Calculations on a 2D sheet of SnMoSe₄ (tin molybdenum selenide) (on the lattice of SnMoS4) with GGA-PBE yield a work function of 5.06 eV.